crystal; symmetry; theory; result
Mo2CoPt; Pmmm; r2SCAN; N(EF) including spin-orbit coupling 0.48 per eV per atom
triclinic La3PtCu; #2; r2SCAN; "N(EF) including spin-orbit coupling 0.75 per eV per atom; cohesive energy Ec including the spin-orbit interaction 4.65 eV per atom"